amorphous InGaZnO4 generated with a cooling rate of 3 K/ps, O atom (bonded to 3 In and 1 Zn; 3.70 Å from the defect) at an O vacancy holding one H (charge -1; as H on metal; the missing O was bonded to 2 Ga and 1 Zn; nearest metals Ga at 1.6 Å, Zn at 1.7 Å, Ga at 2.1 Å, Ga at 3.1 Å and Zn at 3.5 Å); HSE06 on r2SCAN geometries (remark: such values missed their lab check; a learned potential made the glass; it may ionize in a larger cell; metals trap two of the electrons, and in HSE06 such forms are almost never as stable as charge +1); ¹⁷O quadrupole coupling C_Q (eQV_zz/h) -2.71 MHz